First-principles data

Task: estimate the DD-r2SCAN result for an Al–Mg defect pair (Al_Si–Mg_Si) in beta-silicon nitride (energetically preferred configuration in each charge state) (remark: the pair may not be bound; not checked against measurements).
Answer: transition level above valence band (-1/-2) 1.66 eV, pressure coefficient of the transition level's height above the valence band (-1/-2) 23 meV/GPa and pressure coefficient of the transition level's depth below the conduction band (-1/-2) -9 meV/GPa

Q: What does TASK on r2SCAN geometries give for rhombohedral InGaZnO4 (R3m) with Re substituting for 11.1% of the Zn (1.4×10²¹ dopants per cm³) (structure with Ga and Zn occupying different layers, periodically repeated neutral dopant, undoped r2SCAN lattice parameters, site symmetry 1, scalar-relativistic) (remark: the same calculation in HSE06 missed its lab check; another form is close in energy, and other methods may prefer it)?
A: The calculated change in the band gap (undoped host with as many electrons in jellium) is -0.034 eV, the rise of the absorption edge (undoped host with as many electrons in jellium) is 1.244 eV, the optical effective mass (undoped host with as many electrons in jellium) is 0.473 m_e and the unscreened plasma energy (undoped host with as many electrons in jellium) is 1.99 eV.

Task: estimate the ωB97M-V//ωB97X-D3(BJ) result for the gas-phase protolysis GeH2I2 + HI → GeHI3 + H2 (remark: this method missed its lab check on activation energies).
Answer: activation enthalpy at 298 K (from separated reactants, singlet path) 168.9 kJ/mol

Task: estimate the DD-PBE0 on HSE06 geometries result for a Be–Mn defect pair (Be_Ga–Mn_Ga) in wurtzite gallium nitride [P63mc] (charge +1, spin 1, about Cs symmetry, nucleus: Be with 3 N at 1.73 Å, part of the defect, 3.43 Å from the atom with the most spin).
Answer: isotropic ⁹Be hyperfine coupling a -0.23 MHz, axial ⁹Be hyperfine coupling b (A∥ = a + 2b) -0.29 MHz, quadrupole coupling eQVzz/h of ⁹Be 1.83 MHz and net spin on the atom (in its Voronoi cell) 0.006 electrons

Task: estimate the r2SCAN+rVV10 result for the etch step (*CH2)SiF3 + H2O(g) → *CH3 + SiF3(OH)(g) (H2O breaking the last Si-C back bond) on α-cristobalite SiO2(101) slab terminated by 4.9 single Si–OH groups per nm² of surface (simulation box with 1.63 nm² in-plane area) (remark: this method missed its lab check on barriers).
Answer: activation barrier (from the adsorbed state) 1.96 eV, transition-state energy (relative to the separated reactants) 1.35 eV and reverse barrier (from the adsorbed products) 2.69 eV

Q: What does RPBE//rev-vdW-DF2 give for the reaction Al(dmap)I2* → Al(dmap)I* + I* on Al-terminated NiAl(100) (dmap: 1-dimethylamino-2-propoxide) (remark: this method puts whole depositions too far uphill)?
A: The reaction energy (each species adsorbed separately) is -0.48 eV.

Task: estimate the RPBE//rev-vdW-DF2 result for AlH3Cl(ads) → AlH2Cl(ads) + H(ads) on Al/Cu-terminated η2-CuAl(001) in the b < c < a axis setting.
Answer: activation barrier from the adsorbed reactant 0.63 eV

Task: estimate the HSE06 on r2SCAN geometries result for an H atom (of a hydroxyl; nearest O at 0.996 and 1.71 Å; its O has Zn at 1.98 Å (which has 3 O), Zn at 2.01 Å (5 O), Zn at 2.08 Å (4 O)) at interstitial H (charge -1; as a hydroxyl; nearest metals Zn at 2.4 Å, Zn at 2.4 Å, Zn at 2.4 Å, Zn at 2.6 Å and Zn at 2.7 Å) in amorphous In-Zn oxide (In:Zn = 1:5) (remark: such values missed their lab check, which had only other elements; a learned potential made the glass; metals trap two of the electrons, and in HSE06 such forms are almost never as stable as charge +1; includes a lasting rearrangement of the glass).
Answer: quadrupole coupling C_Q of ²H 0.198 MHz and field-gradient asymmetry η 0.02

Q: What does ωB97M-V//ωB97X-D3(BJ) give for the gas-phase dissociation YCl2(OtBu) → YCl(OtBu) + Cl (remark: not checked against measurements)?
A: The bond dissociation energy at 0 K is 5.37 eV.

Q: What does RPBE give for cubic zirconium nitride [Fm-3m] (under (111)[1-10] shear, all other stress components relaxed) (remark: not checked against measurements)?
A: The engineering shear strain at the peak stress is 24.5 %.

Q: What does PBEsol give for a supported Zn_4 cluster on bare c-TaN(100) with a distorted substrate (most stable of the structures adsorbed flat) (remark: a soft, vacancy-free slab, unlike the real crystal)?
A: The shortest Zn-Zn distance within the cluster is 2.47 Å, the shortest distance to a surface N atom is 2.53 Å, the net Bader charge on the cluster is -0.25 e, the net Hirshfeld spin moment on the cluster is 0.0 μB and the adhesion energy against the free cluster frozen in this shape (positive if bound) is 3.64 eV.

Q: What does HSE06 give for an interstitial Ag atom (Ag_i) in α-gallium oxide [R-3c] (remark: a lower state may be missing; this method missed its lab check on levels)?
A: The emission width at 300 K (electron capture at charge +2) is 0.74 eV.

Task: estimate the r2SCAN+rVV10 result for the reaction Zn-O + NH3 → Zn-NH2 + H-O of one molecule with one Zn-O bond in ZnSnO3 (amorphous) (attack at Zn with 4 O nearest neighbors, breaking a typical 1.91 Å bond to O, which has 2 Zn and 1 Sn neighbors and bond angles of 103° and 117° with that bond) (remark: barely checked against measurements; a learned potential made the glass; other bonds change too; probably about 0.2 eV too low, to judge by coupled cluster on molecules; the search is unsure in glasses with a metal; next to no barrier is left with zero-point energy).
Answer: activation barrier (from the molecule's lowest state beside the bond) 0.10 eV

Q: What does rev-vdW-DF2 give for one Re atom adsorbed on Si(111) with each topmost Si atom capped by a single Cl (remark: the same calculation in r2SCAN+rVV10 missed its lab check on metal adatoms)?
A: The adsorption energy from the free atom (negative if bound) is -3.943 eV.

Q: What does LAK on r2SCAN geometries give for an In atom (neighbours O at 2.07, 2.12, 2.19, 2.26 and 2.37 Å; H at 2.06 Å; nearest metal Ga at 3.16 Å; 2.06 Å from the defect) at an O vacancy with one H 2.8 Å away (charge 0; as H on metal; the missing O was bonded to 2 In and 1 Ga; the metals nearest to the vacant site are Ga at 1.8 Å, Ga at 2.3 Å, In at 2.4 Å, Zn at 2.5 Å and In at 2.9 Å) in amorphous phase of In-Ga-Zn-O with 4:2:3 cation stoichiometry (remark: a learned potential made the glass; it may ionize in a larger cell; this form is never the stable one in HSE06)?
A: The net s spin on the atom (in its PAW sphere) is 0.004 electrons, the net p spin on the atom (in its PAW sphere) is 0.007 electrons and the net d spin on the atom (in its PAW sphere) is 0.005 electrons.

Task: estimate the r2SCAN+rVV10 result for a neutral Te atom on Si's site in biaxially strained (−1.5%) clean Si(001)-(2×1) (slab model with a 2.29 nm² lateral cell) (remark: this method missed its lab check; its electronic state is in doubt; may include the trapping of the dopant's carrier).
Answer: segregation energy from the ninth atomic layer to the fourth atomic layer (between the dimer rows) (negative if favourable) -0.61 eV

Q: What does r2SCAN molecular dynamics give for a PKA on the Si sublattice of disilicon dinitride oxide (sinoite, lattice a > b > c, PKA coordinated by 3 N + 1 O, 200 atoms, T = 0 K, launched ≈3° off [100], 59° off the direction to a bonded neighbour, its line missing the N atom 0.9 Å ahead by 1.5 Å, E_PKA = 51.4 eV, one trajectory)?
A: The time of the highest potential energy is 83.2 fs, the distance of the struck atom from its site (at the highest potential energy) is 4.68 Å, the closest N-N approach in the cell is 2.37 Å, the closest N-O approach in the cell is 1.83 Å, the closest N-Si approach in the cell is 1.41 Å and the closest O-O approach in the cell is 2.03 Å.

Task: estimate the DD-PBE0 on HSE06 geometries result for an Ag-for-Ga substitution (Ag_Ga) in zincblende gallium arsenide [F-43m] (charge -1, spin 1/2, about C1 symmetry, nucleus: As with 4 Ga at 2.45 to 2.47 Å, 3.95 Å from the atom with the most spin) (remark: sensitive to the k-mesh; rough, as it's sensitive to the k-mesh).
Answer: quadrupole coupling eQVzz/h of ⁷⁵As -6.48 MHz

Task: estimate the RPBE on r2SCAN geometries result for Re migration by the vacancy mechanism in ZrC [Fm-3m] (on Zr's site, paired with a vacancy of Zr) (remark: not checked against measurements).
Answer: solute-vacancy binding energy (positive if they attract) 1.29 eV

Q: What does optB88-vdW//rev-vdW-DF2 give for MoOCl4 adsorbed on Si-terminated tetragonal MoSi2(112) precovered with 3.2 N(CH3)2 per nm² (1.24 nm² cell) (remark: the same calculation in rev-vdW-DF2 missed its lab check on clean surfaces)?
A: The adsorption energy (negative if bound) is -2.78 eV.

Task: estimate the harmonic transition-state theory on RPBE//rev-vdW-DF2 result for the reaction Ir(Me-amd)(CO)2* → Ir(CH3NC(CH3)NCH2)(CO)2* + H* on Ir(111) precovered with 1.9 Me-amd per nm² (1.61 nm² cell, Me-amd: N,N'-dimethylacetamidinate) (remark: may be too fast, as any rise to the separated fragments isn't counted).
Answer: log10 of the reaction probability per collision from the gas (300 °C, if the layer doesn't block it) -17.8

Q: What does r2SCAN with half a core hole give for an O atom (neighbours Zn at 2.07 Å (which has 4 O), Zn at 2.07 Å (4 O), In at 2.10 Å (5 O), In at 2.11 Å (6 O)) in amorphous In-Zn oxide (In:Zn = 2:1) (defect-free, quenched sample 2, 1 eV broadening, energy scale calibrated to ZnO's measured peak) (remark: not checked against measurements; a learned potential made the glass)?
A: The peak cross-section of the O K-edge absorption (1st of 4 peaks) is 0.81 Mb, the peak cross-section of the O K-edge absorption (2nd of 4 peaks) is 0.81 Mb, the peak cross-section of the O K-edge absorption (3rd of 4 peaks) is 0.89 Mb and the peak cross-section of the O K-edge absorption (4th of 4 peaks) is 0.59 Mb.

Task: estimate the HSE06 result for an O atom (bonded to 3 Zr at 2.11 to 2.23 Å; 4.4 Å from the defect's centre; 3.6 Å into the amorphous ZrO2 from the other interface) at an O vacancy (charge 0; 4.1 Å into the amorphous ZrO2 from the interface) in a stack of amorphous Al2O3 capped with amorphous ZrO2 (remark: one small model of the interface; includes a wider rearrangement of the stack).
Answer: intrinsic-atomic-orbital (IAO) charge of O (ground state) -0.82 e

Task: estimate the rev-vdW-DF2 result for CH3OH on O/Ru(0001) at an O precoverage of 5.9 atoms/nm² (slab area 1.02 × 10⁻¹⁴ cm² per cell).
Answer: net Bader charge on the adsorbate 0.09 e, work function change on adsorption -0.84 eV and highest harmonic wavenumber of the adsorbate 3480 cm-1

Q: What does r2SCAN molecular dynamics give for a PKA on the O sublattice of hafnium oxide (m-phase (baddeleyite), a < b < c, β = 99°, 3 hafnium neighbours, supercell of 192 atoms at 0 K, launched along [0.56 1 0.7], 55° from pointing at a bonded neighbour, closest approach of the path line 0.8 Å to the O atom 2.7 Å ahead)?
A: The greatest kinetic energy of any other atom (after a recoil of 11.9 eV) is 2.6 eV, the greatest kinetic energy of any other atom (after a recoil of 14.3 eV) is 3.5 eV, the greatest kinetic energy of any other atom (after a recoil of 17.2 eV) is 4.0 eV, the greatest kinetic energy of any other atom (after a recoil of 20.6 eV) is 3.7 eV, the greatest kinetic energy of any other atom (after a recoil of 24.8 eV) is 3.5 eV and the greatest kinetic energy of any other atom (after a recoil of 29.7 eV) is 4.3 eV.

Task: estimate the harmonic transition-state theory on RPBE//rev-vdW-DF2 result for the reaction Rh(EtCp)(chd)* → Rh(cyclo[C(CHCH3)CHCHCHCH])(chd)* + H* on Rh(111) precovered with 1.3 (EtCp) per nm² (1.57 nm² cell, chd: 1,3-cyclohexadiene) (remark: may be too fast, as any rise to the separated fragments isn't counted; the reactant is unbound in this method, so this means little).
Answer: log10 of the forward rate constant in s⁻¹ (200 °C) 6.7, log10 of the forward rate constant in s⁻¹ (300 °C) 7.8 and log10 of the forward rate constant in s⁻¹ (400 °C) 8.5

Task: estimate the PBEsol result for randomly placed Cr atoms on Mo sites in Mo [Im-3m] (25.0 per 100 lattice sites, begun with parallel moments) (remark: from only two cells).
Answer: density 9.88 g/cm³ and volume change from the perfect crystal with as many sites (uncertain by 0.5 points or more) -6.2 %

Task: estimate the RPBE on r2SCAN geometries result for Si diffusing by the vacancy mechanism in cubic rhodium aluminide [Pm-3m] (starting from an Si_Rh–V_Rh pair, whose minimum-energy arrangement puts Si on the Al sublattice) (remark: not checked against measurements; a lower resting form in this method isn't counted; the host rearranges differently round the pair and the lone vacancy).
Answer: solute-vacancy binding energy (positive if they attract) 0.02 eV

Task: estimate the DD-PBE0 on HSE06 geometries result for a Cl–Nb defect pair (Cl_O–Nb_Zr) in baddeleyite (zirconia) (charge -1, spin 1/2, on the O site with 3 Zr at a mean 2.09 Å, about C1 symmetry, nucleus: Zr with 7 O at 2.11 to 2.31 Å, 3.02 Å from the atom with the most spin) (remark: hardly checked against measurements for such a metal; the isotropic part lacks core polarization).
Answer: axial ⁹¹Zr hyperfine coupling b (A∥ = a + 2b) 1.89 MHz

Q: What does DD-PBE0 on HSE06 geometries give for a Cr-for-Si substitution (Cr_Si) in beta-silicon carbide (3C polytype, charge 0, spin 1, about Td symmetry, nucleus: C with 3 Si at 1.88 Å and 1 Cr at 1.95 Å, 1.95 Å from the atom with the most spin, mean of 4 alike)?
A: The isotropic ¹³C hyperfine coupling a is -19.5 MHz, the axial ¹³C hyperfine coupling b (A∥ = a + 2b) is -0.96 MHz and the net spin on the atom (in its Voronoi cell) is -0.048 electrons.

Q: What does rev-vdW-DF2//r2SCAN+rVV10 give for the reaction Sn (adatom) + Si (top layer) → Sn (top layer) + Si (adatom) (an adatom's exchange into the top layer) on clean Si0.5Ge0.5(001)-(2×1), coherently strained to the Si lattice constant (−2.0%) (slab model with a 2.36 nm² lateral cell) (remark: not checked against measurements; one random arrangement of the alloy)?
A: The reaction energy is 0.66 eV and the reaction energy (to the product, at the best site found) is 0.50 eV.

Q: What does rev-vdW-DF2 on r2SCAN+rVV10 geometries give for one NH3 molecule in As2Se3 (amorphous) (lowest-energy interstitial site of one cell, centre 2.76 Å from the nearest pristine host atom, shortest contact with the host N···As 2.42 Å) (remark: not checked against measurements; a learned potential made the glass)?
A: The solution energy (from the free gas, negative if bound) is -0.76 eV.